Crystal	Space group	Case	Theory	Remark	Result	lab value
IrGe$_4$	P3$_1$21	-	r²SCAN+rVV10	-	density of states N(E) averaged over approximately E$_F$ ± 0.4 eV 0.214 states/eV per atom	-
Zr$_3$IrGa$_5$	P31m	-	BEEF-vdW	-	density of states N(E) averaged over approximately E$_F$ ± 0.4 eV 0.445 states/eV per atom	-
yttrium monoaluminate perovskite	-	-	HSE06	-	formation energy from the elements -3.53 eV atom⁻¹	formation enthalpy -1813.4 kJ/mol (perovskite, 298 K)
(001) Rh$_5$Ni$_4$ surface	I4/mmm	thickness t = 5.5 Å	r2SCAN	doubtful	E$_{vac}$ − E$_F$ 4.79 eV	-
HfLiAu$_3$Hg	Cm	-	vdW-DF-cx	doubtful: it includes the strain energy of another functional's geometry	formation energy from the elements -0.34 eV atom⁻¹	-
BaSr$_2$GaO$_4$F	I4/mcm	-	r2SCAN	-	unit-cell parameter a 6.904 Å; unit-cell edge length c 11.43 Å	-
(11-20) Nb$_4$B$_2$SnGe surface	P-6m2	thickness t = 6.5 Å	PBEsol	-	surface energy per unit area 2.71 J/m2	-
In$_3$Se$_4$	P-43m	-	r2SCAN	-	formation energy from the elements -0.59 eV atom⁻¹	-
Cd$_3$Zn$_3$S$_2$Te$_2$Se$_2$	Pm	-	PBEsol	-	mean atomic volume 25.8 Å3/atom	-
NiAs-type SnCu	P63/mmc	Fe substituting for Cu, 1 in 16	PBEsol	-	density of states N(E) averaged over approximately E$_F$ ± 0.4 eV 0.379 states/eV per atom; degree of spin polarisation around E$_F$ -13.56 %; M$_{tot}$ per cell 1.028 μ_B; highest spin moment of any atom 1.282 μ_B	-
W$_2$Mo$_2$Co	Cm	-	PET-OMat-S (machine-learned potential)	without LO-TO splitting	maximum zone-center phonon frequency (no LO-TO splitting) 235 1/cm	-
MgY$_3$Zn$_4$	R-3m	substitutional In on the Mg site, substituted fraction x = 1/4	HSEsol	-	density of states N(E) averaged over approximately E$_F$ ± 0.4 eV 0.466 states/eV per atom	-
Ga4NP3	P3m1	-	PBEsol	-	computed electronic band gap 0.00 eV	-
WRh$_2$Co	-	(100) film, approximately 8 Å in thickness, {0001}-oriented in the parent hexagonal frame, molybdenum in place of the outermost cobalt	PBEsol	-	average nearest-neighbor distance 2.563 Å; thickness d from the bottommost to the topmost atom 6.548 Å; nearest-neighbor distance between a substituted site and the rest of the film 2.593 Å	-
(010) In$_2$GaP$_2$Sb surface	Cm	thickness t = 6.3 Å	PBEsol	-	computed electronic band gap 0.29 eV	-
KCuS	Pnma	Ni substituting for Cu, 1 in 8	r²SCAN+rVV10	doubtful: it includes the strain energy of another functional's geometry	substitutional energy 0.62 eV	-